First-principles data

AlSe2 (space group P1) by r2SCAN+D3(BJ) => volume 24.7 Å³ per atom
AsBi3Se2Te4 (space group Imm2) by PET-MAD-S 1.6 (machine-learned potential) => volume 30.9 Å³ per atom
Rh2Pt3Cu2 (space group R3m), under 8 GPa by GGA-PBEsol => volume 13.3 Å³ per atom
Ag7Cu (space group Pmmm) by EAM (force field) => volume 16.5 Å³ per atom